Simulation summary

r2SCAN with a full core hole predicts that an O atom (neighbours Ga at 1.87 Å (which has 4 O), Ga at 1.91 Å (4 O), In at 2.22 Å (6 O), In at 2.46 Å (6 O); 2.22 Å from the defect) at an O vacancy (charge +2; the missing O was bonded to 1 In and 2 Ga; nearest metals Ga at 2.0 Å, In at 2.1 Å, Ga at 2.3 Å, Zn at 2.7 Å and In at 3.4 Å) in amorphous In-Ga-Zn oxide (In:Ga:Zn = 3:1:1) (remark: such values missed their lab check; a learned potential made the glass) has a shift of the onset of the O K-edge absorption (relative to the same atom without the defect) of 0.13 eV and a shift of the centroid of the O K-edge absorption (relative to the same atom without the defect) of -0.12 eV. r2SCAN meta-GGA gives Ge on La's site in hexagonal La2O3 (P-3m1) a Bader charge of the Ge atom (defect charge +1) of 2.40 e and a Bader charge of the Ge atom (defect charge -1) of 1.26 e. B2GP-PLYP-D3(BJ)//ωB97X-D3(BJ) gives the gas-phase DI channel e⁻ + IrOBr → 2e⁻ + IrO⁺ + Br (remark: not checked against measurements) a thermochemical threshold energy at 0 K of 13.16 eV. r2SCAN+rVV10 gives a freestanding (001)-oriented monoclinic HfO$_2$ (P21/c) thin film with a thickness of 6 cation layers (2×1 cell, bare, doped with 2 Al for Hf and 1 O vacancy per 53 Å² cell, dopants in the outermost cation layer) (remark: not checked against measurements; the k-mesh can miss a band edge) an ionisation energy (face near the dopants) of 7.56 eV, an ionisation energy (far face) of 7.17 eV, an electron affinity (face near the dopants) of 3.61 eV, an electron affinity (far face) of 3.22 eV and a theoretical band gap (counting any surface states) of 3.95 eV. HSE06 (relaxed in HSE06) predicts that interstitial hydrogen in amorphous indium gallium zinc oxide (In:Ga:Zn = 5:1:3) (remark: a learned potential made the glass; not checked against measurements) has a standard deviation over sites of the lowest single-hop barrier (charge +1, the proton moves to another O) of 0.26 eV. ωB97M-V//ωB97X-D3(BJ) gives the gas-phase dissociation Ru(allyl)Cl(CO)3⁺ → Ru(allyl)Cl(CO)2⁺ + CO (remark: not checked against measurements) a dissociation energy at 0 K of 1.20 eV. DFT (PBEsol) gives the asymmetric 60° grain boundary (-9 3 4)/(-5 -1 20) in C11b WSi2 (remark: not checked against measurements) a grain boundary energy of 1.61 J/m². r2SCAN with HSE06 band edges gives a $\mathrm{Sn_{Zr}}$ center in polar orthorhombic ZrO$_2$ (with the pure elements as reservoirs) (remark: not checked against measurements) a formation energy with Fermi level in mid gap of 6.11 eV and a most stable charge with Fermi level in mid gap of 0.00 e. CCSD(T)//ωB97X-D3(BJ) predicts that gaseous Mg(SiH3)2 (name: bis(silyl)magnesium) (remark: not checked against measurements) has a vertical ionization energy of 8.55 eV, an adiabatic ionization energy of 8.01 eV, a vertical electron affinity of 0.10 eV, an adiabatic electron affinity of 0.79 eV and an anion vertical detachment energy of 1.41 eV. DFT (PBEsol) predicts that atomic oxygen adsorbed on the (111) surface of Ni (Fm-3m) (unreconstructed, with the A step (close-packed, with a square microfacet), on the vicinal (557) surface with terraces 12.0 Å wide, one O per 7.3 Å of step, with O at the step, in an hcp hollow, bonded to 2 Ni of the step's edge and 1 Ni of the terrace) has a magnetic moment of O of 0.1 μB. r2SCAN + a Boltzmann size-effect model predicts that PtCu3 (Pm-3m) ((111) top surface, current along [10-1], single crystal with fully diffuse surfaces) (remark: not checked against measurements; its bulk resistivity comes from a calculation that missed its lab check) has a thin-film resistivity at 295 K (5 nm thick) of 12.3 μΩ cm, a thin-film resistivity at 295 K (10 nm thick) of 7.98 μΩ cm and a thin-film resistivity at 295 K (20 nm thick) of 5.62 μΩ cm. ωB97M-V//r2SCAN+rVV10 gives SiH2(NEt2)2 adsorbed on Si0.5Ge0.5(100)-(2×1), with one H on each dimer atom (coverage 0.41 per nm², intact) (remark: not checked against measurements; one random arrangement of the alloy) an adsorption energy (negative if bound) of -0.76 eV. ωB97M-V/SMD//B3LYP-D4 predicts that the first intermediate in the aqueous cleavage of the Si-Si bond of SiH2(SiH3)-SiH3 (a cluster model of silicon) by water (helped by NH3) (3 further explicit waters, etchant at 1 mol/L, associative path; at this point: adduct) has a Si-Si Wiberg bond order (bond to the leaving group) of 0.97, an intrinsic atomic orbital charge on the central Si of 0.39 e, an intrinsic atomic orbital charge on the leaving Si of 0.34 e and a Si-O Wiberg bond order (new bond) of 0.34. r2SCAN with HSE06 band edges gives a $\mathrm{O_{N}}$ center in cubic BN (in the growth that favours it most, with chemical potentials relative to the elements of -4.1 eV for O and -2.44 eV for N) (remark: not checked against measurements) a formation energy with Fermi level at valence band top (charge +1) of -1.48 eV, a formation energy with Fermi level at valence band top (charge -1) of 9.57 eV and a formation energy with Fermi level in mid gap of 1.42 eV. rev-vdW-DF2//r2SCAN+rVV10 gives (ethylcyclopentadienyl)(pyrrolyl)ruthenium adsorbed on a full inhibitor layer of acetylacetone (enol) (bound by Hacac → C5H7O2* + ½ H2; 2.5 per nm²), less one molecule per cell, on bare Ru(0001) (1.57 nm² cell) (remark: not checked against measurements) a molecular adsorption energy (negative if bound) of -1.14 eV. a mean-field microkinetic model on RPBE//rev-vdW-DF2 (worse than guessing on published processes) gives a TiCl$_4$/purge/SiH$_4$/purge/H$_2$/purge thermal ALD cycle for TiSi$_2$ on C54-TiSi$_2$(111) (Si-terminated) (doses: 10 Pa for 2 s then 100 Pa for 10 s then 100 Pa for 10 s, with 5 s purges) (remark: this model missed its lab check; some by-products' volatility is assumed; saturation is unsure, as dense layers rebuild the surface; no growth of TiSi2; that may be false, as this functional puts deposition too far uphill) a net Si growth per cycle (100 °C) of 0.00 atoms/nm², a net Ti growth per cycle (100 °C) of 0.00 atoms/nm², a net Si growth per cycle (200 °C) of 0.00 atoms/nm², a net Ti growth per cycle (200 °C) of 0.00 atoms/nm², a net Si growth per cycle (300 °C) of 0.00 atoms/nm² and a net Ti growth per cycle (300 °C) of 0.00 atoms/nm². ωB97X-D3(BJ) predicts that the gas-phase abstraction SiH3I + H → SiH3 + HI has an activation entropy at 298 K and 1 bar (from separated reactants, doublet path) of -69.2 J/(mol K) and a zero-point contribution to the activation enthalpy (from separated reactants, doublet path) of 2.1 kJ/mol. RPBE on r2SCAN geometries gives Sn on Ti's site in amorphous TiSi (mean over sites) (remark: not checked against measurements; a learned potential made the glass; other atoms move most in some hops; some hops end in hardly any well; some hops differ from the host atom's; sites were chosen for an easy hop of the host's atom) an activation energy of the vacancy hop relative to Ti's own (barrier difference less binding) of -0.51 eV. r2SCAN meta-GGA predicts that an O atom (bonded to 2 In and 1 Zn; to 2 In and 2 Zn without the defect; 3.11 Å from the defect) at an O vacancy (charge +2; the missing O was bonded to 3 In and 1 Zn; nearest metals Zn at 1.9 Å, In at 2.3 Å, In at 2.4 Å, In at 2.6 Å and In at 3.4 Å) in amorphous InGaZnO_x (In/Ga/Zn molar ratio 3/1/2) (remark: such values missed their lab check; a learned potential made the glass; includes a lasting rearrangement of the glass) has a quadrupole coupling C_Q of ¹⁷O of 5.12 MHz and a field-gradient asymmetry η of 0.35. optB88-vdW//r2SCAN+rVV10 gives the reaction Ru(CO)3(dmbd·H)* + H2 → Ru(CO)2(dmbd·H)(H2)* + CO on methylated amorphous SiO2 (a model of SiOCH), with 2.8 Si-CH3 and 1.4 OH per nm², carrying the product of O-H* + Ru(dmbd)(CO)3 → O-Ru(CO)3(dmbd·H)* (1.45 nm² cell) (remark: not checked against measurements; one patch of a glass that a learned potential made; the slab may have a lower form) a reaction energy (from the separated reactants to the adsorbed products) of 0.89 eV, a reaction energy (from the separated reactants to the separated products) of 1.12 eV and a desorption energy of the gaseous product of 0.22 eV. PBEsol on HSE06 geometries gives a $\mathrm{Mo_{Hf}}$ center in monoclinic HfO$_2$ (charge -2, spin 1, about C1 symmetry, nucleus: Hf with 7 O at 2.03 to 2.25 Å, 3.16 Å from the atom with the most spin) (remark: hardly checked against measurements for such a metal; this charge is never the stable one; the isotropic part lacks core polarization) an isotropic ¹⁷⁷Hf hyperfine coupling a of 15.3 MHz and an axial ¹⁷⁷Hf hyperfine coupling b (A∥ = a + 2b) of 0.33 MHz. ωB97X-D3(BJ) predicts that the reactant-side complex on the gas-phase pathway from HfI$_4$ + B(OH)(OSiH$_3$)$_2$ to Hf(OB(OSiH$_3$)$_2$)I3 + HI (singlet; second reactant: a molecular model of boron's hydroxyl; surface modeled: silica) has a Hf-I distance (bond that the reaction breaks) of 2.80 Å, a Hf-I Mayer bond order (bond that the reaction breaks) of 1.01, a H-O distance (bond that the reaction breaks) of 0.97 Å, a H-O Mayer bond order (bond that the reaction breaks) of 0.88, a Hf-O distance (bond that the reaction forms) of 2.36 Å and a Hf-O Mayer bond order (bond that the reaction forms) of 0.28. RPBE//r2SCAN+rVV10 gives hydroxylated anatase TiO$_2$ (001) slab, 4.7 terminal OH per nm², 0.8 OH per nm² replaced by F (1.28 nm² cell) a shift of the vacuum level from the unmodified surface (against the potential deep in the slab) of 0.30 eV. scalar-relativistic r2SCAN gives an isolated neutral Al–Ta atom pair (lowest electronic state found, spin-unrestricted) an expectation value of S² (2 Å apart) of 6.07, an expectation value of S² (2.2 Å apart) of 12.01 and an expectation value of S² (2.4 Å apart) of 12.01.